{"formula": "NH4MnPO4·H2O", "sg": "Pnma", "xc": "r2SCAN+U+rVV10", "average net Bader charge per N atom [e]": -1.21, "average net Bader charge per H atom [e]": 0.55, "average net Bader charge per Mn atom [e]": 1.59, "average net Bader charge per P atom [e]": 3.86, "average net Bader charge per O atom [e]": -1.50}
{"formula": "BaLa₃Ru", "sg": "Amm2, No. 38", "xc": "DFT-r2SCAN", "average net Bader charge per Ba atom [e]": 0.65, "average net Bader charge per La atom [e]": 0.45, "average net Bader charge per Ru atom [e]": -1.99}
{"formula": "Cs₂Rb₃TlBr₆", "sg": "C2/m, No. 12", "xc": "r2SCAN+rVV10", "average net Bader charge per Cs atom [e]": 0.83, "average net Bader charge per Rb atom [e]": 0.84, "average net Bader charge per Tl atom [e]": 0.69, "average net Bader charge per Br atom [e]": -0.81}
{"formula": "Y3Ni3Si", "sg": "C2/m", "xc": "DFT-r2SCAN", "average net Bader charge per Y atom [e]": 1.54, "average net Bader charge per Ni atom [e]": -1.32, "average net Bader charge per Si atom [e]": -0.68}
{"formula": "C₂₀H₃₂MnN₆O₁₂", "sg": "P1̄, No. 2", "xc": "r2SCAN+rVV10", "average net Bader charge per N atom [e]": -1.33, "average net Bader charge per H atom [e]": 0.19, "average net Bader charge per Mn atom [e]": 1.58, "average net Bader charge per C atom [e]": 0.77, "average net Bader charge per O atom [e]": -1.26}
{"formula": "Sr6PdAu2N", "sg": "P21/c", "xc": "DFT-r2SCAN", "average net Bader charge per Sr atom [e]": 1.28, "average net Bader charge per Pd atom [e]": -1.85, "average net Bader charge per Au atom [e]": -1.88, "average net Bader charge per N atom [e]": -2.05}
{"formula": "SnAs₃Te₆", "sg": "P2₁/m, No. 11", "xc": "r2SCAN+rVV10", "average net Bader charge per Sn atom [e]": 0.75, "average net Bader charge per As atom [e]": 0.15, "average net Bader charge per Te atom [e]": -0.20}
{"formula": "CuInBi", "sg": "F4̄3m, No. 216", "xc": "DFT-r2SCAN", "average net Bader charge per Cu atom [e]": -0.20, "average net Bader charge per In atom [e]": 0.30, "average net Bader charge per Bi atom [e]": -0.11}
{"formula": "Y₅Au₄In", "sg": "P4/mmm, No. 123", "xc": "DFT-r2SCAN", "average net Bader charge per Y atom [e]": 1.69, "average net Bader charge per Au atom [e]": -1.77, "average net Bader charge per In atom [e]": -1.34}
{"formula": "Tl₂CdUS₄", "sg": "P2/m, No. 10", "xc": "r2SCAN+rVV10", "average net Bader charge per Tl atom [e]": 0.60, "average net Bader charge per Cd atom [e]": 1.00, "average net Bader charge per U atom [e]": 2.10, "average net Bader charge per S atom [e]": -1.07}
{"formula": "AgCuAsS₄", "sg": "I4̄, No. 82", "xc": "DFT-r2SCAN", "average net Bader charge per Ag atom [e]": 0.51, "average net Bader charge per Cu atom [e]": 0.66, "average net Bader charge per As atom [e]": 1.14, "average net Bader charge per S atom [e]": -0.58}
{"formula": "Nb₂CrMn₅B₂", "sg": "P4/mbm, No. 127", "xc": "DFT-r2SCAN", "average net Bader charge per Nb atom [e]": 1.06, "average net Bader charge per Cr atom [e]": 0.21, "average net Bader charge per Mn atom [e]": -0.01, "average net Bader charge per B atom [e]": -1.15}
{"formula": "BiAlO₄", "sg": "Cmmm, No. 65", "xc": "DFT-r2SCAN", "average net Bader charge per Bi atom [e]": 2.67, "average net Bader charge per Al atom [e]": 2.60, "average net Bader charge per O atom [e]": -1.32}
{"formula": "CaCoB₁₄", "sg": "Imma, No. 74", "xc": "DFT-r2SCAN", "average net Bader charge per Ca atom [e]": 1.44, "average net Bader charge per Co atom [e]": 0.76, "average net Bader charge per B atom [e]": -0.16}
{"formula": "Sr₂CaUS₆", "sg": "P2₁/c, No. 14", "xc": "r2SCAN+rVV10", "average net Bader charge per Sr atom [e]": 1.57, "average net Bader charge per Ca atom [e]": 1.51, "average net Bader charge per U atom [e]": 2.21, "average net Bader charge per S atom [e]": -1.14}
{"formula": "Mn₂NbO₃(PO₄)", "sg": "Cm, No. 8", "xc": "r2SCAN+U", "average net Bader charge per Mn atom [e]": 1.60, "average net Bader charge per Nb atom [e]": 2.80, "average net Bader charge per P atom [e]": 3.88, "average net Bader charge per O atom [e]": -1.41}
{"formula": "La₂GeSi", "sg": "Cmc2₁, No. 36", "xc": "DFT-r2SCAN", "average net Bader charge per La atom [e]": 1.25, "average net Bader charge per Ge atom [e]": -1.28, "average net Bader charge per Si atom [e]": -1.22}
{"formula": "LaAg₄Ga₂", "sg": "Cmmm, No. 65", "xc": "DFT-r2SCAN", "average net Bader charge per La atom [e]": 1.56, "average net Bader charge per Ag atom [e]": -0.29, "average net Bader charge per Ga atom [e]": -0.21}
{"formula": "strontium cobalt tungstate", "sg": "P1̄, No. 2", "xc": "r2SCAN+U", "average net Bader charge per Sr atom [e]": 1.64, "average net Bader charge per Co atom [e]": 1.45, "average net Bader charge per W atom [e]": 3.16, "average net Bader charge per O atom [e]": -1.32}
{"formula": "C₄H₈ClN₃O", "sg": "P2₁/c, No. 14", "xc": "r2SCAN+rVV10", "average net Bader charge per C atom [e]": 1.00, "average net Bader charge per H atom [e]": 0.25, "average net Bader charge per O atom [e]": -1.23, "average net Bader charge per N atom [e]": -1.32, "average net Bader charge per Cl atom [e]": -0.76}
{"formula": "Zr₃Cu₄Ge₂", "sg": "P6̄2m, No. 189", "xc": "DFT-r2SCAN", "average net Bader charge per Zr atom [e]": 1.51, "average net Bader charge per Cu atom [e]": -0.47, "average net Bader charge per Ge atom [e]": -1.32}
{"formula": "YSn", "sg": "Pnma, No. 62", "xc": "DFT-r2SCAN", "average net Bader charge per Y atom [e]": 1.52, "average net Bader charge per Sn atom [e]": -1.52}
{"formula": "C3H10Br3HgN", "sg": "P21/c", "xc": "r2SCAN+rVV10", "average net Bader charge per N atom [e]": -1.08, "average net Bader charge per H atom [e]": 0.12, "average net Bader charge per Hg atom [e]": 0.69, "average net Bader charge per C atom [e]": 0.24, "average net Bader charge per Br atom [e]": -0.50}
{"formula": "Ba₆N₃I₂Cl", "sg": "P3̄m1, No. 164", "xc": "r2SCAN+rVV10", "average net Bader charge per Ba atom [e]": 1.34, "average net Bader charge per N atom [e]": -1.86, "average net Bader charge per I atom [e]": -0.79, "average net Bader charge per Cl atom [e]": -0.85}
{"formula": "Zr₂FeIn", "sg": "P4/mmm, No. 123", "xc": "DFT-r2SCAN", "average net Bader charge per Zr atom [e]": 1.09, "average net Bader charge per Fe atom [e]": -1.20, "average net Bader charge per In atom [e]": -0.99}
{"formula": "calcium magnesium tungstate", "sg": "C2/m, No. 12", "xc": "DFT-r2SCAN", "average net Bader charge per Ca atom [e]": 1.62, "average net Bader charge per Mg atom [e]": 1.76, "average net Bader charge per W atom [e]": 3.14, "average net Bader charge per O atom [e]": -1.36}
{"formula": "ScRhSi₃", "sg": "Cmmm, No. 65", "xc": "DFT-r2SCAN", "average net Bader charge per Sc atom [e]": 1.62, "average net Bader charge per Rh atom [e]": -2.00, "average net Bader charge per Si atom [e]": 0.12}
{"formula": "CoPd₆Ag", "sg": "P4/mmm, No. 123", "xc": "DFT-r2SCAN", "average net Bader charge per Co atom [e]": 0.63, "average net Bader charge per Pd atom [e]": -0.13, "average net Bader charge per Ag atom [e]": 0.15}
{"formula": "Y₂Rh₃PdGe₄", "sg": "P4̄m2, No. 115", "xc": "DFT-r2SCAN", "average net Bader charge per Y atom [e]": 1.79, "average net Bader charge per Rh atom [e]": -0.99, "average net Bader charge per Pd atom [e]": -0.60, "average net Bader charge per Ge atom [e]": 0.00}
{"formula": "Sr₂CuUS₅", "sg": "Cmc2₁, No. 36", "xc": "DFT-r2SCAN", "average net Bader charge per Sr atom [e]": 1.55, "average net Bader charge per Cu atom [e]": 0.50, "average net Bader charge per U atom [e]": 2.13, "average net Bader charge per S atom [e]": -1.15}
{"formula": "EuAu₅", "sg": "P6/mmm, No. 191", "xc": "DFT-r2SCAN", "average net Bader charge per Eu atom [e]": 1.49, "average net Bader charge per Au atom [e]": -0.30}
{"formula": "Ti₄PdZn₅", "sg": "P4/mmm, No. 123", "xc": "DFT-r2SCAN", "average net Bader charge per Ti atom [e]": 1.09, "average net Bader charge per Pd atom [e]": -0.64, "average net Bader charge per Zn atom [e]": -0.75}